Simulation summary

## PtCuPSe2 (Cmc21), on the lattice of PtCuPS2
WC results
electronic density of states near the Fermi level (within about 0.2 eV): 0.093 states/eV per atom

## ordered NbGa₀.₅Al₁.₅ (R3̄m, rhombohedral), at 3 GPa
DFT-PBEsol results
electronic density of states near the Fermi level (within about 0.2 eV): 0.556 states/eV per atom

## YNi₂Al₃ (P6/mmm, hexagonal), on the lattice of YPd2Al3
TPSS results
electronic density of states near the Fermi level (within about 0.2 eV): 0.542 states/eV per atom
largest atomic spin magnetic moment: 0.000 μB

## Sc₂SnSb (R3̄m, rhombohedral)
mBEEF results
electronic density of states near the Fermi level (within about 0.2 eV): 0.396 states/eV per atom
mean carrier speed at the Fermi energy: 5.871 10⁵ m/s

## W₂Cu₃Zn (P4/mmm, tetragonal)
DFT-HSE06 results
electronic density of states near the Fermi level (within about 0.2 eV): 0.338 states/eV per atom

## La₆InSn₃ (Pmm2, orthorhombic)
r²SCAN-L results
remark: doubtful
electronic density of states near the Fermi level (within about 0.2 eV): 1.091 states/eV per atom

## Y₃PdAg₂ (P3̄m1, trigonal)
r²SCAN+SOC results
electronic density of states near the Fermi level (within about 0.2 eV): 0.627 states/eV per atom

## BaIn₂Ga₂ (I4/mmm, tetragonal), at 2 GPa
r²SCAN+SOC results
electronic density of states near the Fermi level (within about 0.2 eV): 0.202 states/eV per atom

## Sn₆PbSi₃ (R3m, rhombohedral)
OFR2 results
electronic density of states near the Fermi level (within about 0.2 eV): 0.152 states/eV per atom

## Nb₄C₂SnS (P6̄m2, hexagonal)
rVV10 results
electronic density of states near the Fermi level (within about 0.2 eV): 0.453 states/eV per atom

## AuSnBi (F4̄3m, cubic)
rev-vdW-DF2 results
remark: doubtful
electronic density of states near the Fermi level (within about 0.2 eV): 0.407 states/eV per atom

## YPdCd4 (F-43m)
DFT-r2SCAN results
electronic density of states near the Fermi level (within about 0.2 eV): 0.621 states/eV per atom
Drude plasma energy ħω_p averaged over directions: 3.587 eV
product of resistivity and electron mean free path, averaged over directions: 15.80 10⁻¹⁶ Ω m²

## Nb₃Pd (Pm3̄n, cubic)
DFT (LDA) results
electronic density of states near the Fermi level (within about 0.2 eV): 1.163 states/eV per atom
isotropic shear modulus μ (Hill approximation): 75.98 GPa
Hill-averaged Young's modulus: 204.0 GPa
C11: 389.6 GPa
C12: 129.3 GPa
C44: 52.15 GPa

## HfNi₅ (Cmmm, orthorhombic), -1.5% biaxial strain in the (100) plane
TASK results
remark: doubtful: the average over energy may be far from the value at the Fermi level itself, and can even change the other way
electronic density of states near the Fermi level (within about 0.2 eV): 0.890 states/eV per atom

## Ta₂MoB₄ (Immm, orthorhombic)
r²SCAN+SOC results
electronic density of states near the Fermi level (within about 0.2 eV): 0.328 states/eV per atom

## Sc2Pb (P63/mmc), on the lattice of Sc2Sn
HSE12+SOC results
electronic density of states near the Fermi level (within about 0.2 eV): 1.027 states/eV per atom

## SrMg₂Y (P4/mmm, tetragonal)
DFT (LDA) results
electronic density of states near the Fermi level (within about 0.2 eV): 1.082 states/eV per atom
mean carrier speed at the Fermi energy: 2.533 10⁵ m/s

## Y₄SbS₃ (Cmmm, orthorhombic)
HISS results
electronic density of states near the Fermi level (within about 0.2 eV): 0.324 states/eV per atom

## In₅Ni (P4/mmm, tetragonal)
TPSS results
electronic density of states near the Fermi level (within about 0.2 eV): 0.542 states/eV per atom

## TaNb₆Pd (I4/mmm, tetragonal)
AM05 results
electronic density of states near the Fermi level (within about 0.2 eV): 0.809 states/eV per atom

## Heusler FeCo₂Ga, -1.5% uniaxial strain along [111]
DFT-r2SCAN results
electronic density of states near the Fermi level (within about 0.2 eV): 0.377 states/eV per atom
mean carrier speed at the Fermi energy: 5.075 10⁵ m/s
spin polarization around the Fermi energy: -2.68 %
largest atomic spin magnetic moment: 2.955 μB
ΔE vs. the undeformed cell: 2.972 meV per atom
applied uniaxial stress (σ > 0 for tension): -5.828 GPa

## Zr₂RhNiCu₂Al₂ (P4̄m2, tetragonal)
r²SCAN+rVV10 results
electronic density of states near the Fermi level (within about 0.2 eV): 0.586 states/eV per atom

## W (Pm-3n), -1.2% biaxial strain in the (110) plane
DFT-HSE06 results
electronic density of states near the Fermi level (within about 0.2 eV): 0.261 states/eV per atom
ΔE vs. the undeformed cell: 7.861 meV per atom
average in-plane stress (tensile positive): -6.685 GPa

## NiB₄ (R3̄m, rhombohedral)
DFT-HSE06 results
electronic density of states near the Fermi level (within about 0.2 eV): 0.102 states/eV per atom
isotropic shear modulus μ (Hill approximation): 179.6 GPa
Hill-averaged Young's modulus: 439.3 GPa
C11: 438.0 GPa
C12: 122.8 GPa
C13: 184.4 GPa